Calculated properties

At the PBEsol on HSE06 geometries level, the N_As-O_As associate in zinc-blende GaAs (space group F-43m) (charge 0, spin 1/2, about Cs symmetry, nucleus: As with 4 Ga at 2.45 to 2.48 Å, 5.65 Å from the atom with the most spin) (remark: this charge is never the stable one; the isotropic part lacks core polarization; in a test radical the isotropic part was over 25% off the all-electron value) shows a Fermi contact hyperfine constant of ⁷⁵As of 30.0 MHz and a b(⁷⁵As) (anisotropic hf term, A∥ = a + 2b) of 5.94 MHz.